Simulation summary

r²SCAN molecular dynamics predicts that the recoil ejection of HfF from the surface of fluorinated monoclinic HfO2(-111), with 18.3 F per nm², then modified (O replaced by 2 F: 2.3 per nm²) (single trajectory, 11.92 eV kick to the whole HfF group along the outward normal (4 Hf-F and 1 Hf-O surface bonds, Hf 2.01 Å below the topmost atom), 1.31 nm² cell at 0 K, fragment taken as the kicked atoms with the ligands they carried, less any lost on the way) has a F_restore on the departing fragment, t = 15.87 fs of 6.55 eV/Å, a F_restore on the departing fragment, t = 35.54 fs of 7.78 eV/Å, a F_restore on the departing fragment, t = 59.54 fs of 4.21 eV/Å, a F_restore on the departing fragment, t = 92.54 fs of 0.42 eV/Å, a F_restore on the departing fragment, t = 131.54 fs of 0.00 eV/Å and a F_restore on the departing fragment, t = 170.54 fs of 1.24 eV/Å.